Computed values

[r2SCAN meta-GGA] Zr2C in P-3m1, neutral Zr vacancy, 27-atom cell: mean outward shift of the defect site's first shell of neighbours = 0.148 Å, largest shift of a host atom = 0.149 Å
[r2SCAN meta-GGA] Ca-Pd-In compound CaPdIn4 in P21/m, V(Pd) (q = 0), 24-atom simulation cell: mean outward shift of the defect site's first shell of neighbours = -0.104 Å, largest shift of a host atom = 0.306 Å
[r2SCAN meta-GGA] SnSi3C2Ge2 in Fmm2, neutral Ge-on-Si antisite (site 2 of 2), 32-atom cell: mean outward shift of the defect site's first shell of neighbours = -0.016 Å
[r2SCAN meta-GGA] yttrium scandium hafnium nitride (YSc2Hf3N6) in C2/m, V(Sc) (q = 0), 36-atom simulation cell: mean outward shift of the defect site's first shell of neighbours = 0.126 Å, largest shift of a host atom = 0.138 Å
[DFT (PBEsol)] Eu2PI in R-3m, V(Eu) (q = 0), 28-atom simulation cell: mean outward shift of the defect site's first shell of neighbours = 0.161 Å, largest shift of a host atom = 0.162 Å
[r2SCAN meta-GGA] Co-Ni-Cu compound Co4NiCu in R3, Ni(Co) (q = 0) (next to 8 Co, 2 Cu and 2 Ni), 24-atom simulation cell: mean outward shift of the defect site's first shell of neighbours = 0.001 Å, largest shift of a host atom = 0.028 Å
[r2SCAN meta-GGA] Ti5In in P-62m, neutral In-on-Ti antisite (next to 2 In and 10 Ti), 36-atom cell: mean outward shift of the defect site's first shell of neighbours = 0.044 Å, largest shift of a host atom = 0.139 Å
[r2SCAN meta-GGA] palladium silver germanide (Pd6Ag2Ge) in P-62m, Ag(Pd) (q = 0) (13-fold site), 27-atom simulation cell: mean outward shift of the defect site's first shell of neighbours = 0.007 Å, largest shift of a host atom = 0.141 Å
[r2SCAN meta-GGA] MgCd3S3Se in Cm, V(Cd) (q = 0) (next to 2 S and 2 Se), 48-atom simulation cell: mean outward shift of the defect site's first shell of neighbours = -0.174 Å, largest shift of a host atom = 0.211 Å
[r2SCAN meta-GGA] barium gold indium germanide (Ba2AuIn4Ge3) in P-4m2, In(Ba) (q = 0), 30-atom simulation cell: mean outward shift of the defect site's first shell of neighbours = -0.033 Å, largest shift of a host atom = 0.137 Å
[HSE06 hybrid DFT] BaZnS2O8 in P-3, V(O) (q = 0) (4-fold site), 36-atom simulation cell: mean outward shift of the defect site's first shell of neighbours = -0.200 Å, largest shift of a host atom = 0.200 Å
[HSE06 hybrid DFT] Na6S2O9 in I4/mmm, V(S) (q = 0), 34-atom simulation cell: mean outward shift of the defect site's first shell of neighbours = -0.214 Å, largest shift of a host atom = 0.215 Å